Calculated properties

1. ScCuGa2 in Cmcm, #63: DFT-r2SCAN bulk modulus K 105 GPa
2. YSc2AlN in P4/mmm, #123: DFT-r2SCAN bulk modulus K 106 GPa
3. Na2Dy2B2TeO10 in P21/c, #14: DFT-r2SCAN bulk modulus K 110 GPa
4. LaIr3AuB in P6/mmm, #191: DFT-r2SCAN bulk modulus K 201 GPa
5. BaIr2In3 in Cmcm, #63: DFT-r2SCAN bulk modulus K 81 GPa
6. IrPTe in P21/c, #14: DFT-r2SCAN bulk modulus K 154 GPa
7. ScCrN2 in R-3m, #166: DFT-r2SCAN bulk modulus K 238 GPa
8. ScHfNb2C4 in R3m: DFT-r2SCAN bulk modulus K 252 GPa
9. Bi2Ru2O7 pyrochlore: DFT-r2SCAN bulk modulus K 189 GPa
10. (C6H8N4)Cl2 in C2/m, #12: r²SCAN+rVV10 bulk modulus K 16 GPa
11. VCr4Al in P4/mmm, #123: DFT-r2SCAN bulk modulus K 115 GPa
12. Zr4In2N in I41/amd: DFT-r2SCAN bulk modulus K 123 GPa
13. GaAl7O12 in R-3: DFT-r2SCAN bulk modulus K 254 GPa
14. ScAu in Pm-3m: DFT-r2SCAN bulk modulus K 117 GPa
15. SrAgZnF6 in C2/c: DFT-r2SCAN bulk modulus K 63 GPa
16. Sc2Te in Immm, #71: DFT-r2SCAN bulk modulus K 68 GPa
17. RhPtZn3Sn2 in P63/mmc, #194: DFT-r2SCAN bulk modulus K 125 GPa
18. CsOsC3O3Cl3 in P21/c, #14: DFT-r2SCAN bulk modulus K 7 GPa
19. Ba3Sr3Ca8 in C2/m: DFT-r2SCAN bulk modulus K 13 GPa
20. IrNb3S6 in P6322: DFT-r2SCAN bulk modulus K 115 GPa
21. Ti2Cr3Si in P63/mmc: DFT-r2SCAN bulk modulus K 200 GPa
22. Ag3Cu3P2S8 in P1, #1: DFT-r2SCAN bulk modulus K 71 GPa
23. MgCu2In in Fm-3m, #225: DFT-r2SCAN bulk modulus K 94 GPa
24. Zr4Bi3 in I-43d, #220: DFT-r2SCAN bulk modulus K 98 GPa
25. V2MoB4 in Immm, #71: DFT-r2SCAN bulk modulus K 304 GPa
26. SrMgPdCu in R3m: DFT-r2SCAN bulk modulus K 46 GPa
27. Sc2HfFe9 in R-3m, #166: DFT-r2SCAN bulk modulus K 135 GPa
28. Sr2Au3Sn6 in P-62m: DFT-r2SCAN bulk modulus K 59 GPa
29. MnSc2TiO6 in P21/c, #14: r²SCAN+U bulk modulus K 124 GPa
30. ErPt4In in F-43m, #216: DFT-r2SCAN bulk modulus K 183 GPa
31. Ag3AuIn3O8 in P-1: DFT-r2SCAN bulk modulus K 96 GPa
32. Mn3Pt5 in Cmmm, #65: DFT-r2SCAN bulk modulus K 200 GPa